Simulation summary

Within r2SCAN+rVV10, Pca2₁ HfO2 with 3.12% Sr on cation sites, compensated by vacancies on 1.56% of O sites (lattice-matched to the polar phase's (001) plane under 0% biaxial strain, own minimum-energy orientation, cation disorder from a single Hf31SrO63 SQS) (remark: not checked against measurements) is found to have an energy relative to the polar orthorhombic Pca2_1 film of 0.0 meV per formula unit.
Within HSE06, Mg substituting for Ga (Mg_Ga) in gallium nitride (charge 0, spin 1/2, about C1 symmetry, nucleus: Ga with 4 N at 1.94 to 1.95 Å, 4.85 Å from the atom with the most spin) (remark: may not be the lowest state of this charge; the cell is far too small for this state; the isotropic part lacks core polarization) is found to have a smallest-magnitude principal value of the ⁶⁹Ga hyperfine tensor of -24.4 MHz, a ⁶⁹Ga principal hyperfine coupling constant (second largest in magnitude) of -26.6 MHz and a largest-magnitude principal value of the ⁶⁹Ga hyperfine tensor of -27.5 MHz.
Within r2SCAN+rVV10, the etch step (*O)SiF3 + COF2(g) → *OCOF + SiF4(g) (COF2 breaking the last Si-O back bond; once the site has reacted with 1 HF) on α-quartz SiO2(0001) surface with 9.7 F atoms/nm² (1.44 nm² surface cell) is found to have a zero-point energy correction to the barrier relative to the adsorbed reactant of 0.01 eV, a change in zero-point energy from the separated reactants to the transition state of 0.04 eV, a zero-point vibrational energy (ZPVE) correction to the pre-reaction adsorption energy of 0.03 eV and a ZPVE term in ΔEr (sep. reactants → sep. products) of 0.01 eV.
a free-standing (010) film of 6 cation layers cut from monoclinic (P21/c) Hf0.5Zr0.5O2 (Hf and Zr in alternate planes, with 1 × (O added as a peroxide) on each face per 27 Å² cell) was studied in r2SCAN+rVV10 (remark: not checked against measurements; rough), where its ΔE(S→T) equals 4.5 eV.